RhHg (Pm-3m); DFT (r2SCAN); theoretical band gap: 0.00 eV
Be2BF7 (Imm2); a learned potential, on a structure that the potential relaxed and DFT didn't; V_MLIP (MLIP-relaxed geometry, not DFT-relaxed): 15.46 Å³/atom; MLFF formation energy E_form of the MLFF-optimised structure without DFT re-optimisation: -3.323 eV/atom; MLIP energy above competing phases (MLIP-relaxed structure, no DFT relaxation): 27 meV/atom
TiNaAs (P4/nmm); DFT (r2SCAN); max. atomic moment: 1.10 μB; saturation magnetization: 0.00 T; unsigned degree of spin polarisation at EF: 0.0 %; E(lowest non-FM order) − E(FM): -9 meV per magnetic atom
BiZnLaO (P4/nmm); DFT (PBE); density: 7.82 g/cc; E_hull (compound itself excluded from the hull): 33 meV/atom; cohesive energy: 4.39 eV/atom; electronic density of states at the Fermi level N(EF): 0.028 per eV per atom
trithorium tetranitride (Th3N4) (R-3m); DFT (r2SCAN); formation energy per atom: -1.84 eV/atom [lab value: formation enthalpy -1315 kJ/mol, or -1.947 eV/atom (298 K)]
lithium aluminum disulfide (LiAlS2) (Pmc21); G0W0@r2SCAN; theoretical smallest vertical QP gap minus fundamental QP gap (G₀W₀ without e–h interaction): 0.02 eV
CuRbBr3 (Pm-3m); r2SCAN+rVV10; net magnetic moment μ: 0.00 μB/atom
VMn3F8 (Cmmm); r2SCAN+U; formation energy per atom: -2.96 eV/atom
Tl3SbS3 (R3m); HSEsol; theoretical band gap: 0.95 eV [lab value: band gap 1.8 eV]
Co5Ca (P6/mmm); DFT (r2SCAN); formation energy per atom: 0.08 eV/atom
magnesium tetraphosphide (MgP4) (P21/c); DFT (r2SCAN); theoretical band gap: 0.77 eV
AgBaSe2 (C2/m); HSEsol; volume: 27.7 Å³/atom
Ag2PtPd (R-3m); DFT (r2SCAN); formation energy per atom: -0.08 eV/atom
TaZrN2 (P63/mmc); DFT (PBE); formation energy per atom: -1.33 eV/atom
MnCoN2 (P-4m2); DFT (r2SCAN); volume: 10.2 Å³/atom
TcCo2RhP2 (Pmn21); r2SCAN+rVV10; formation energy per atom: -0.56 eV/atom